Simulation summary

| crystal | system | method | remark | result |
|---|---|---|---|---|
| Ti solute at the (10-11)[1-210] symmetrical tilt grain boundary in hcp Ru | one solute atom per 0.66 nm² | RPBE | only its sign in r2SCAN was checked against measurements | Δ(2γ_int) per solute atom in the Rice-Wang model, solute in the as-cleaved position (negative = embrittling) 0.07 eV |
| interstitially dissolved N at the [1-10] symmetric tilt Σ3 (111) grain boundary in CsCl-type RhAl | one solute atom per 0.61 nm² | RPBE | not checked against measurements; the fracture surfaces are metastable | Rice-Wang change in work of separation per solute atom, solute at its most stable site on either fracture surface (negative if embrittling) -1.62 eV |
| Sb substituting for Si at the coincidence interface of C54 TiSi2(001) with Si-terminated 3C-SiC(111) | one solute atom per 0.59 nm², matched at 3:7 surface cells, rotated by 10.7°, SiC strained by 1.6% and 1%, with a the shortest axis and c the longest | RPBE | the same calculation in r2SCAN missed its lab check; an idealized interface, with no sites tried inside the SiC | Rice-Wang embrittlement energy per solute atom, signed negative for embrittlers and positive for cohesion enhancers, solute ending up on the TiSi2 fracture surface -1.34 eV |
| S on the Cu site at the (112)[1-10] symmetric tilt grain boundary in θ-CuAl2 | one solute atom per 0.83 nm² | r2SCAN | not checked against measurements; the fracture surfaces are metastable | Rice-Wang change in work of separation per solute atom, solute at its most stable site on either fracture surface (negative if embrittling) -2.70 eV; Δ(2γ_int), solute at its most stable site on either fracture surface -0.52 J m-2; surface binding energy of the solute with respect to a substitutional site in bulk CuAl2, most stable site on either fracture surface, negative for binding -3.69 eV |
| Mg at the bcc Mo Σ9 (114)[1-10] symmetric tilt GB | one solute atom per 0.84 nm² | r2SCAN | only its sign was checked against measurements | Δ(2γ_int) per solute atom in the Rice-Wang model, solute in the as-cleaved position (negative = embrittling) -0.78 eV; areal change in separation energy caused by the solute, with no solute rearrangement to other sites on the fracture surface -0.15 J m-2 |
| Cl substituting for Ti at the coincidence interface of C54 TiSi2(001) with Ti-terminated TiN(111) | one solute atom per 1.38 nm², matched at 7:19 surface cells, rotated by 4.2°, TiN strained by -3.1% and -3.6%, with a the shortest axis and c the longest | r2SCAN | this method missed its lab check; an idealized interface, with no sites tried inside the TiN; the host has moments that may be an artifact; the interface was relaxed in a higher electronic state; the conductor would break within itself first | Rice-Wang embrittlement energy per solute atom, signed negative for embrittlers and positive for cohesion enhancers, solute ending up on the TiSi2 fracture surface -3.08 eV; change in interfacial work of separation ΔW_sep per area, solute on the TiSi2 side after fracture -0.36 J m-2 |
| Ni solute at the Σ5(210)[001] STGB in fcc Ag | one solute atom per 0.75 nm² | RPBE | only its sign in r2SCAN was checked against measurements | Rice-Wang change in work of separation per solute atom, solute at its most stable site on either fracture surface (negative if embrittling) 0.18 eV |
| Ag at the Cu(111)/C-terminated 3C-SiC(-1-1-1) coincidence interface | one solute atom per 0.72 nm², matched at 13:9 surface cells, rotated by 13.9°, SiC strained by -1.4% and -1.4% | PBEsol | the same calculation in r2SCAN missed its lab check; an idealized interface, with no sites tried inside the SiC | ΔW_sep per solute atom (Rice-Wang), solute on the Cu fracture surface, negative for embrittlement -0.50 eV |
| P at the coincidence interface of Ru(0001) with O-terminated α-quartz SiO2(0001) | one solute atom per 0.82 nm², matched at 13:4 surface cells, rotated by 13.9°, SiO2 strained by -0.9% and -0.9% | r2SCAN | this method missed its lab check; an idealized interface, with no sites tried inside the SiO2; the fracture surfaces are metastable; the bare oxygen-rich face may have a lower form | ΔW_sep per solute atom (Rice-Wang), solute on the Ru fracture surface, negative for embrittlement -0.40 eV; segregation-induced change in ideal work of fracture per unit area, solute ending up on the Ru fracture surface -0.08 J m-2 |
| interstitial F at the coincidence interface of Si-terminated CoSi2(111) with Ru(0001) | one solute atom per 0.86 nm², matched at 7:13 surface cells, rotated by 5.2°, Ru strained by 2% and 2% | r2SCAN | this method missed its lab check; an idealized interface, with no sites tried inside the Ru; the conductor would break within itself first | ΔW_sep per solute atom (Rice-Wang), solute on the Ru fracture surface, negative for embrittlement -2.63 eV; segregation-induced change in ideal work of fracture per unit area, solute ending up on the Ru fracture surface -0.49 J m-2 |
| H at the Σ3 symmetric tilt boundary with (111) boundary plane and [1-10] tilt axis in fcc Cu | one solute atom per 0.66 nm² | PBEsol | only its sign in r2SCAN was checked against measurements | Rice-Wang change in work of separation per solute atom, solute at its most stable site on either fracture surface (negative if embrittling) -0.67 eV |
| Th segregant at the Σ11 (113)[1-10] STGB in fcc Ir | one solute atom per 0.86 nm² | r2SCAN | only its sign was checked against measurements | Rice-Wang change in work of separation per solute atom, solute at its most stable site on either fracture surface (negative if embrittling) -3.77 eV; Δ(2γ_int), solute at its most stable site on either fracture surface -0.70 J m-2 |
| W substituting for Ti at the (011) twin boundary in C54 TiSi2 | one solute atom per 1.13 nm², with a the shortest axis and c the longest | RPBE | not checked against measurements | Rice-Wang change in work of separation per solute atom, solute at its most stable site on either fracture surface (negative if embrittling) -0.11 eV |
| Cu at the coincidence heterointerface of Rh(111) on Si-terminated 3C-SiC(111) | one solute atom per 0.75 nm², matched at 4:3 surface cells, rotated by 30°, SiC strained by 0.7% and 0.7% | r2SCAN | this method missed its lab check; an idealized interface, with no sites tried inside the SiC; the conductor would break within itself first; includes a transfer of charge that parted faces wouldn't have | Rice-Wang embrittlement energy per solute atom, signed negative for embrittlers and positive for cohesion enhancers, solute ending up on the SiC fracture surface 0.34 eV; change in interfacial work of separation ΔW_sep per area, solute on the SiC side after fracture 0.07 J m-2 |
| C substituting for Si at the coincidence interface of B20 CoSi(001) with Ti-terminated TiN(111) | one solute atom per 1.15 nm², matched at 6:15 surface cells, rotated by 0°, TiN strained by 1.5% and -2.4% | RPBE | the same calculation in r2SCAN missed its lab check; an idealized interface, with no sites tried inside the TiN; the interface was relaxed in a higher electronic state; the conductor would break within itself first | Rice-Wang embrittlement energy per solute atom, signed negative for embrittlers and positive for cohesion enhancers, solute ending up on the TiN fracture surface 0.47 eV |
| C occupying Si sites at the coincidence-lattice interface of tetragonal WSi2(110) against Ti-terminated TiN(111) | one solute atom per 0.71 nm², matched at 4:9 surface cells, rotated by 0.2°, TiN strained by 1.2% and 0.4% | PBEsol | the same calculation in r2SCAN missed its lab check; an idealized interface, with no sites tried inside the TiN; the conductor would break within itself first | Rice-Wang embrittlement energy per solute atom, signed negative for embrittlers and positive for cohesion enhancers, solute ending up on the WSi2 fracture surface 0.19 eV |
| S substituting for Mo at the coincidence interface of tetragonal MoSi2(110) with bcc Ta(110) | one solute atom per 1.06 nm², matched at 3:7 surface cells, rotated by 24.7°, Ta strained by 1.4% and -3.1% | RPBE | the same calculation in r2SCAN missed its lab check; an idealized interface, with no sites tried inside the Ta; the conductor would break within itself first | Rice-Wang embrittlement energy per solute atom, signed negative for embrittlers and positive for cohesion enhancers, solute ending up on the MoSi2 fracture surface -3.39 eV |
| Σ5 (310)[001] symmetric tilt coincidence-site-lattice boundary in CsCl-type RuAl with Ag occupying the Al site | one solute atom per 0.84 nm² | RPBE | not checked against measurements | Rice-Wang change in work of separation per solute atom, solute at its most stable site on either fracture surface (negative if embrittling) -0.28 eV |
| Mg at the Rh(111)/TiN(111) coincidence interface with Ti-terminated TiN | one solute atom per 1.00 nm², matched at 16:13 surface cells, rotated by 13.9°, TiN strained by -0.4% and -0.4% | RPBE | the same calculation in r2SCAN missed its lab check; an idealized interface, with no sites tried inside the TiN; the conductor would break within itself first | ΔW_sep per solute atom (Rice-Wang), solute on the Rh fracture surface, negative for embrittlement -0.50 eV |
| interstitial C atom at the Σ11 (113)[1-10] symmetric tilt boundary of fluorite-structured NiSi2 | one solute atom per 0.72 nm² | RPBE | not checked against measurements | Rice-Wang change in work of separation per solute atom, solute at its most stable site on either fracture surface (negative if embrittling) -0.07 eV |
| O at the Ir(111)/TiN(111) coincidence interface with Ti-terminated TiN | one solute atom per 1.02 nm², matched at 16:13 surface cells, rotated by 13.9°, TiN strained by 0.8% and 0.8% | PBEsol | the same calculation in r2SCAN missed its lab check; an idealized interface, with no sites tried inside the TiN; the conductor would break within itself first | Rice-Wang embrittlement energy per solute atom, signed negative for embrittlers and positive for cohesion enhancers, solute ending up on the TiN fracture surface -4.28 eV |
| P at the Σ3 (111)[1-10] symmetric tilt grain boundary in fcc Rh | one solute atom per 0.75 nm² | RPBE | only its sign in r2SCAN was checked against measurements | Δ(2γ_int) per solute atom in the Rice-Wang model, solute in the as-cleaved position (negative = embrittling) -1.10 eV |
| interstitial fluorine at the coincidence boundary between RuAl(110) and the Ta-terminated (0001) surface of WC-type TaN | one solute atom per 1.51 nm², matched at 6:10 surface cells, rotated by 24.7°, TaN strained by 1.6% and -0.5% | r2SCAN | this method missed its lab check; an idealized interface, with no sites tried inside the TaN; its electronic state is unsure; the host has moments that may be an artifact; the conductor would break within itself first | Rice-Wang embrittlement energy per solute atom, signed negative for embrittlers and positive for cohesion enhancers, solute ending up on the RuAl fracture surface -2.42 eV; change in interfacial work of separation ΔW_sep per area, solute on the RuAl side after fracture -0.26 J m-2 |
| interstitial F at the coincidence interface of C54 TiSi2(001) with Ru(0001) | one solute atom per 0.79 nm², matched at 1:3 surface cells, rotated by 29.9°, Ru strained by 2% and 1.4%, with a the shortest axis and c the longest | PBEsol | the same calculation in r2SCAN missed its lab check; an idealized interface, with no sites tried inside the Ru; the conductor would break within itself first | Rice-Wang embrittlement energy per solute atom, signed negative for embrittlers and positive for cohesion enhancers, solute ending up on the TiSi2 fracture surface -4.19 eV |